Simulation summary

We ran GGA-PBE on FeCoB(110) (space group No. 69) (3.6 Å film) and found that its average nearest-neighbor distance is 1.965 Å, its z_max − z_min of the slab's atomic positions is 2.484 Å and its shortest nearest-neighbor distance is 1.815 Å.
We ran PBE+D3(BJ) on neutral hydrogen at an interstitial site (H(i)) in ZrTiS4 (space group No. 164) (24-atom cell) and found that its largest atomic shift in the host crystal is 0.117 Å.